Calculations on In$_{3}$Al$_{2}$Sb$_{5}$ in C2, no. 5 (cell parameters taken from Ga$_{3}$Al$_{2}$Sb$_{5}$) with PBE yield an electron band mass of 0.06 m0. With rev-vdW-DF2, we obtain for MoW$_{3}$S$_{6}$Se$_{2}$ in Cm, no. 8 (remark: doubtful) an electron band mass of 0.53 m0. With PBE+D3(BJ), we obtain for AgCl6Cs2In double perovskite an electron band mass of 0.27 m0. Calculations on NiWO4 in P2/c (-3.6% uniaxial strain along [001]) with r2SCAN yield an electron band mass of 1.19 m0. With PBEsol, we obtain for cubic BAs in F-43m an electron band mass of 0.29 m0. With PBEsol, we obtain for beta-NaS in P6$_{3}$/mmc, no. 194 (at 2 GPa) an electron band mass of 0.47 m0. Calculations on KScSn2O6 in Amm2 with PW91 yield an electron band mass of 0.22 m0. With PBEsol, we obtain for YScTa2O8 in P2 (+1.5% uniaxial strain along [100]) an electron band mass of 2.03 m0. Calculations on Cd$_{4}$Mg$_{2}$SeS$_{5}$ in P3m1, no. 156 with GLLB-SC yield an electron band mass of 0.21 m0. With PBE, we obtain for SnSiN$_{2}$O in Cc, no. 9 an electron band mass of 0.42 m0. Calculations on SnGe$_{2}$SiO$_{8}$ in P3, no. 143 (at 15 GPa) with PBE yield an electron band mass of 0.49 m0. Calculations on W$_{2}$TeO$_{9}$ in Cm, no. 8 with PBE yield an electron band mass of 0.55 m0. With AM05, we obtain for a sheet of In2Sb2S3Te2Se (on the lattice of Bi2Sb2S3Te2Se) an electron band mass of 0.19 m0. With GFN1-xTB (tight binding), we obtain for SnSi$_{7}$C$_{8}$ in Cm, no. 8 (shear strain of +4.5% between the [001] and [010] directions) an electron band mass of 0.57 m0. With LDA, we obtain for Al2AsSb in R3m an electron band mass of 0.11 m0. Calculations on AlN in P6$_{3}$/mmc, no. 194 with GLLB-SC yield an electron band mass of 0.34 m0. Calculations on Na$_{2}$LiAlH$_{6}$ in Fm-3m, no. 225 (ε = +2% along [110], all other strain components zero) with PBE yield an electron band mass of 0.54 m0. With PBE, we obtain for cubic perovskite AlBiO$_{3}$ (at 2.5 GPa) an electron band mass of 0.20 m0. With optB86b-vdW, we obtain for chalcopyrite AgInS$_{2}$ in I-42d, no. 122 an electron band mass of 0.08 m0. Calculations on elpasolite-type Cs$_{2}$AgInF$_{6}$ with PBEsol yield an electron band mass of 0.42 m0. With LAK, we obtain for TlAg$_{3}$Se$_{2}$ in C2/m, no. 12 an electron band mass of 0.39 m0. Calculations on CdSSe$_{4}$ in Pmn2$_{1}$, no. 31 (uniaxial strain ε = -0.8% along [100]) with PBE+D3(BJ) yield an electron band mass of 0.87 m0. Calculations on YAl$_{3}$B$_{2}$N$_{6}$ in P3m1, no. 156 (cell parameters taken from InAl$_{3}$B$_{2}$N$_{6}$) with LDA yield an electron band mass of 1.48 m0. With PBEsol, we obtain for ZnSiO$_{3}$ in Imm2, no. 44 an electron band mass of 0.33 m0. With rev-vdW-DF2, we obtain for Bi$_{2}$FeAlO$_{6}$ in Pmm2, no. 25 (biaxial ε$_{∥}$ = +2%, (001) plane) (remark: not the ground state; doubtful) an electron band mass of 2.28 m0. Calculations on Au$_{3}$TaS$_{2}$Te$_{2}$ in Cmm2, no. 35 (biaxial ε$_{∥}$ = -2.4%, (010) plane) with SCAN yield an electron band mass of 0.24 m0. Calculations on PBr$_{3}$ in P6$_{3}$, no. 173 with GLLB-SC (remark: doubtful) yield an electron band mass of 1.21 m0. Calculations on Ba2ZrTiO6 in Fm-3m with GLLB-SC yield an electron band mass of 0.78 m0. With PBE+D3(BJ), we obtain for HfSnF$_{8}$ in P2, no. 3 an electron band mass of 0.84 m0. Calculations on K$_{4}$BiPCl$_{12}$ in R-3m, no. 166 with PBEsol yield an electron band mass of 1.32 m0. Calculations on Ga$_{5}$P$_{2}$As$_{3}$ in I-4m2, no. 119 with PBE yield an electron band mass of 0.08 m0. With TPSS, we obtain for Bi$_{2}$ScAlO$_{6}$ in P4/mmm, no. 123 (at 16 GPa) an electron band mass of 0.16 m0.